formula	symmetry	case	theory	remark	result
substitutional vanadium at the Hf site in free-standing monolayer 1T-HfS₂	-	-	HSE	the spin is unsure; such sites, shapes and spins missed their lab check	total magnetic moment (spin only) in charge state +1 2 μB
CuAl(100) surface	C2/m, no. 12	outer planes as cut: Al/Al/Cu/Cu at depths of 0.0/0.3/1.2/1.3 Å, axes: 12.1 × 4.1 × 6.9 Å	r²SCAN+rVV10//rev-vdW-DF2	not checked against measurements	surface energy (at mid-range chemical potentials) 1.79 J m-2
isolated Sc⁰–Bi⁰ atom pair	-	lowest electronic state found, relative to the separated-atom limit	scalar-relativistic Hartree-Fock	not checked against measurements	interaction energy ΔE_int at 0.7 Å 784.9 eV; interaction energy ΔE_int at 0.8 Å 482.5 eV; interaction energy ΔE_int at 0.9 Å 310.7 eV; interaction energy ΔE_int at 1 Å 207.6 eV
bare (001) surface of monoclinic WO₃	-	ligand transfer O* + SF4 → O-SF3* + F*, which hands F to a top W atom (originally bonded to 5 O), surface area of 1.08 nm² per cell	ωB97M-V//r²SCAN+rVV10	not checked against measurements	initial-state adsorption energy E_ads (negative values indicate binding) -0.94 eV; reaction energy relative to the separated reactants -0.16 eV; ΔE_rxn (separated reactants → product, most favourable site found) -0.26 eV
unsaturated bond on a C atom bonded to three Si atoms, close to the interface of SiO₂ on the polar faces of 4H-SiC, model 2	-	0.8 Å into the 4H-SiC from interface 2, the C face, (000-1), of 4H-SiC against SiO2, total charge 0, reaction: C• + H2 → C-H + H	HISS	one path at one site in one model; the same calculation in HSE06 missed its lab check	initial-state energy relative to the isolated neutral dangling bond and gas-phase H₂ 0.12 eV; relative energy of the transition state (zero: separated neutral dangling bond and H₂ gas molecule) 0.61 eV; energy of the reaction-path end point relative to the neutral dangling bond and H₂ at infinite separation 0.08 eV; ΔE_rxn (separated reactants → separated products) 0.01 eV
gas-phase ion-pair formation e⁻ + InMe2(dmp) → InMe(dmp)⁺ + CH3⁻ + e⁻	-	dmp: 3-dimethylaminopropyl	ωB97M-V//ωB97X-D3(BJ)	not checked against measurements	thermodynamic energy threshold E_thr at 0 K 7.70 eV
the reaction SiBr2Cl* → SiBr2* + Cl* on Si-terminated C54-TiSi2(111)	-	-	optB88-vdW//rev-vdW-DF2	not checked against measurements	surface reaction energy ΔE, each adsorbate in its own cell 0.11 eV
amorphous InGaZnO4 (cooled at 270 K/ps)	-	O atom (bonded to 2 In and 2 Zn; 3.50 Å from the defect) at an O vacancy holding one H (charge +1; as H on metal; the missing O was bonded to 1 In and 3 Zn; nearest metals Zn at 1.9 Å, Zn at 2.3 Å, In at 2.6 Å, Zn at 2.9 Å and Ga at 3.2 Å)	LAK on r²SCAN geometries	such values missed their lab check; a learned potential made the glass; includes a lasting rearrangement of the glass	¹⁷O quadrupole coupling constant (C_Q) 4.51 MHz
am-Al₂O₃ with a surface OH concentration of 7.2 per nm²	-	surface O atom (bonded to 3 Al; accepting an H bond from O; 2.9 Å below the adsorbate-free surface's top heavy atom) beside intact adsorbed InMe3, adsorption density 0.90 nm⁻²	r²SCAN ΔSCF on r²SCAN+rVV10 geometries	its lab check passed, but had no case like this; one small patch, and a learned potential made the glass; the surface is metastable, as it has a lower form; at best metastable, as a reacted form is lower; a bond of the surface opens	O 1s core ionization energy (relative to the vacuum level of the surface with no adsorbate, calibrated using one experimental peak) 536.04 eV; XPS chemical shift of O 1s from the substrate component 0.01 eV; O 1s BE shift from the substrate line (initial-state part only) -0.04 eV; final-state term of ΔE_B(O 1s) relative to the substrate peak 0.05 eV
H₂S on an AlN(0001) slab with 75% as many F as top Al atoms	-	adsorbed as the whole molecule, 1.00 per square nanometre	r²SCAN+rVV10	the slab has an unscreened polarization field; a bond of the surface opens	energy cost of deforming the surface to its adsorbed geometry 0.57 eV; E(adsorbate in adsorbed geometry) − E(relaxed free adsorbate) 0.02 eV; interaction energy of adsorbate and substrate frozen in their adsorbed geometries -2.41 eV; nonlocal vdW term of the adsorption energy -0.16 eV; ΔZPE of adsorption 0.11 eV; highest harmonic vibrational frequency of the adsorbate 2571 cm-1
monoclinic (P21/c) ZrO2 with La on 18.8% of the cation sites and compensating vacancies on 4.69% of the O sites	-	stress-free, one quasi-random Zr26La6O61 cell	HSE06 on r²SCAN+rVV10 geometries	not checked against measurements	calculated VBM–CBM gap (counting any defect levels) 5.28 eV
zinc-blende InP	F-43m	Au on In's site, net spin 2 μB at charge 0 and 1 μB at charge -1	DD-r²SCAN	the spin is unsure; such values missed their lab check	Franck–Condon relaxation energy in charge state 0 after a vertical transition from charge state -1 0.13 eV; S_HR in charge state 0, from the geometry of charge state -1 11; effective phonon energy at charge 0, 0/-1 configuration coordinate 10 meV; Franck–Condon relaxation energy in charge state -1 after a vertical transition from charge state 0 0.14 eV; S_HR in charge state -1, from the geometry of charge state 0 11; effective phonon energy at charge -1, 0/-1 configuration coordinate 10 meV
an isolated pair of neutral O and I atoms	-	lowest electronic state found, head-on collision, by centre-of-mass energy	scalar-relativistic LDA	not checked against measurements	r_min at 1000 eV 0.4729 angstrom; r_min at 3000 eV 0.3067 angstrom
SiCl₃I(ads) → SiCl₃(ads) + I(ads) on Si-terminated Mo₃Si(110)	-	-	rev-vdW-DF2	this method missed its lab check; an adsorbed state has a lower form, perhaps behind a barrier; DFT didn't follow the whole path	E_a from the adsorbed reactant 0.09 eV
H-covered Si(001)-2×1	-	reaction Si3H8(g) + H* → Si2H5* + SiH4(g) (exchange with a surface group; the molecule's Si atom gives one of its own H atoms to the leaving group, and takes the surface's) at a surface Ge atom next to Si, 2.36 nm² cell	RPBE//r²SCAN+rVV10	not checked against measurements	activation energy from the adsorbed state 1.58 eV; transition-state energy relative to the separated reactants 2.04 eV; reverse barrier from the adsorbed products 1.89 eV; max(E_j − E_i) over all states i and later states j of the reaction path, including the desorbed state 2.04 eV
TiAlN₂	I4₁/amd, no. 141	Pt interstitial migration, chemically ordered alloy	r²SCAN	-	net Bader charge of the Pt atom in the transition state -0.41 e; local magnetic moment on Pt in the transition state 0.0 μB; transition-state relaxation volume 29.9 Å^3; closest Pt-N contact in the saddle-point configuration 1.88 angstrom; closest Pt-Al contact in the saddle-point configuration 2.11 angstrom; closest Pt-Ti contact in the saddle-point configuration 2.20 angstrom
HfO₂ with an amorphous structure	-	one Kr atom, closest guest–host pair Kr···O at 2.44 Å, in one cell's bottleneck, bounded by a ring of 6 Hf plus 6 O and centred 0.78 Å from the nearest atom of the glass without the guest	r²SCAN+rVV10	not checked against measurements; a learned potential made the glass; bonds of the glass change; a lower path may be missing	E_a for permeation (highest transition state on the easiest route through the glass vs. the free gas) 6.31 eV; migration energy E_m (deepest site to the peak of the lowest-barrier path across the glass) 4.09 eV; ΔZPE (permeation barrier) 0.03 eV
methylated silica glass (SiCOH) with three Si atoms for every two methyl groups (simulation cell Si₂₇C₁₈O₄₅H₅₄)	-	one CO2 molecule, one amorphous cell, at the diffusion path's bottleneck, nearest atom 1.94 Å from its center in the gas-free matrix, minimum penetrant–matrix distance O–H 2.41 Å	transition-state theory on r²SCAN+rVV10	not checked against measurements; the glass is a bond-switching model; what the saddle joins is unconfirmed; the top is approximate, as no saddle converged; uncertain by an order of magnitude or more; a real film may be far more permeable	log₁₀[P/(mol m⁻¹ s⁻¹ Pa⁻¹)] (that cell, dilute gas, 25 °C) -12.5; log₁₀[P/(mol m⁻¹ s⁻¹ Pa⁻¹)] (that cell, dilute gas, 200 °C) -13.2; log₁₀[P/(mol m⁻¹ s⁻¹ Pa⁻¹)] (that cell, dilute gas, 400 °C) -13.5
vacancy-compensated Bi-doped Pca2₁ ZrO₂, Bi on 18.8% of cation sites and vacancies on 4.69% of O sites	-	cell and ions relaxed to zero stress, single Zr₂₆Bi₆O₆₁ SQS cell	r²SCAN+rVV10	a more distorted form of the stress-free polar phase is lower	effective CN of Bi 5.3; d_mean(Bi), bond length 2.285 angstrom; effective CN of Zr 6.4; d_mean(Zr), bond length 2.136 angstrom; effective CN of O 3.2; d_mean(O), bond length 2.150 angstrom
vacancy-compensated Mg-doped Pca2₁ HfO₂, Mg on 3.12% of cation sites and vacancies on 1.56% of O sites	-	film orientation (111), biaxial strain +3%, one Hf₃₁MgO₆₃ SQS, switching path: uniform, via Pbcm, oxygen through the cation planes	LDA	not checked against measurements	polarization switching barrier 172.3 meV per formula unit; reaction energy of polarization switching, E_final − E_initial, without dopant rearrangement -2.6 meV per formula unit; c-axis spontaneous polarization, half the polarization change on switching 72.3 μC cm⁻²
In-Ga-Zn oxide (amorphous, 2:2:1 metal atomic ratio)	-	Zn atom (bonded to 4 O; 3.45 Å from the defect) at interstitial H (charge -1; as a hydroxyl; nearest metals Ga at 2.4 Å, In at 2.6 Å, In at 2.7 Å, In at 3.2 Å and In at 3.2 Å)	HSE06 on r²SCAN geometries	such values missed their lab check; a learned potential made the glass; metals trap two of the electrons, and in HSE06 such forms are almost never as stable as charge +1; includes a lasting rearrangement of the glass	⁶⁷Zn NMR quadrupolar coupling parameter C_Q -15.5 MHz
α-cristobalite SiO2(101) with 2.4 OSiMe3 and 2.4 OH per nm²	-	etch step (*O)Si(CH3)3 + HF(g) → (*O)SiF(CH3)2 + CH4(g) (HF replacing CH3), 1.63 nm² cell	ωB97M-V//r²SCAN+rVV10 with a CCSD(T) cluster correction	not checked against measurements; a better way to the gas may need less	reaction energy of the product desorption step 0.18 eV
single He atom on pristine freestanding graphene	-	-	transition-state theory on r²SCAN+rVV10	not checked against measurements; rough, by a factor of ten or more; no tunnelling	log10 of the through-sheet barrier-crossing rate (s⁻¹ per pore, from the gas phase at 1 bar, 25 °C) -172.4; log10 of the pre-exponential factor in s⁻¹ for permeation per pore from the gas at 1 bar and 25 °C 3.2; log10 of the through-sheet barrier-crossing rate (s⁻¹ per pore, from the gas phase at 1 bar, 400 °C) -72.8; log10 of the pre-exponential factor in s⁻¹ for permeation per pore from the gas at 1 bar and 400 °C 5.0
Si-N bond breaking by HF(aq) in a cluster model of polysilazane or H-rich silicon nitride (SiH₃-NHSiH₃)	-	with 3 extra explicit water molecules and 1 M etchant, via an associative route	B3LYP-D4/C-PCM	this method missed its lab check; ωB97M-V's Si-N barriers are far below those from measured etch rates	Gibbs free energy increase at 25 °C between the two points that define the ωB97M-V barrier 56.8 kJ mol⁻¹